When a random alloy of Lu1.25Gd0.75O3 [Ia-3] is calculated with DFT-r2SCAN, the mean nearest neighbour distances (Lu–O) is 2.24 Å and the mean nearest neighbour distances (Gd–O) is 2.31 Å.
When a randomly substituted solid solution of ZnxFe1−xCr2O4 (x = 0.25) [Fd-3m, #227] is calculated with r²SCAN+U, the mean nearest neighbour distances (Zn–O) is 1.98 Å and the mean nearest neighbour distances (Fe–O) is 2.00 Å.
When a random alloy of In0.625Ga0.375Se [P-6m2] is calculated with r²SCAN+rVV10, the mean nearest neighbour distances (In–In) is 2.76 Å, the mean nearest neighbour distances (In–Ga) is 2.62 Å, the mean nearest neighbour distances (In–Se) is 2.64 Å, the mean nearest neighbour distances (Ga–Ga) is 2.47 Å and the mean nearest neighbour distances (Ga–Se) is 2.47 Å.
When a randomly substituted solid solution of MgxCa1−xCN2 (x = 0.233) [R-3m, #166] is calculated with DFT-r2SCAN, the mean nearest neighbour distances (Mg–N) is 2.25 Å and the mean nearest neighbour distances (Ca–N) is 2.45 Å.
We ran DFT-r2SCAN on a randomly substituted solid solution of V1−xFex (x = 0.5) [Im-3m, #229] and found that its mean nearest neighbour distances (V–V) is 2.54 Å, its mean nearest neighbour distances (V–Fe) is 2.51 Å and its mean nearest neighbour distances (Fe–Fe) is 2.51 Å.
We ran DFT-r2SCAN on a random alloy of LaY0.5In0.5O3 [Pnma] and found that its mean nearest neighbour distances (Y–O) is 2.25 Å and its mean nearest neighbour distances (In–O) is 2.19 Å.
When a randomly substituted solid solution of Ti3Al0.75Ge0.25C2 [P6_3/mmc, #194] is calculated with DFT-r2SCAN, the mean nearest neighbour distances (Ti–Al) is 2.86 Å, the mean nearest neighbour distances (Ti–Ge) is 2.84 Å, the mean nearest neighbour distances (Al–Al) is 3.05 Å, the mean nearest neighbour distances (Al–Ge) is 3.09 Å and the mean nearest neighbour distances (Ge–Ge) is 3.21 Å.
We ran DFT-r2SCAN on a randomly substituted solid solution of ZnxCu1−xWO4 (x = 0.625) [P2/c, #13] and found that its mean nearest neighbour distances (Zn–O) is 2.12 Å and its mean nearest neighbour distances (Cu–O) is 2.09 Å.
We ran DFT-r2SCAN on a random alloy of In4.5Sc1.5WO12 [R-3] and found that its mean nearest neighbour distances (In–O) is 2.19 Å and its mean nearest neighbour distances (Sc–O) is 2.15 Å.
We ran DFT-r2SCAN on a randomly substituted solid solution of ZnS1−xOx (x = 0.031) [F-43m, #216] and found that its mean nearest neighbour distances (Zn–S) is 2.33 Å and its mean nearest neighbour distances (Zn–O) is 2.04 Å.
When a randomly substituted solid solution of CoxSc1−xPt3 (x = 0.25) [Pm-3m, #221] is calculated with DFT-r2SCAN, the mean nearest neighbour distances (Co–Pt) is 2.77 Å and the mean nearest neighbour distances (Sc–Pt) is 2.80 Å.
When a randomly substituted solid solution of InxAl1−xSb (x = 0.244) [F-43m, #216] is calculated with r²SCAN+rVV10, the mean nearest neighbour distances (In–Sb) is 2.80 Å and the mean nearest neighbour distances (Al–Sb) is 2.67 Å.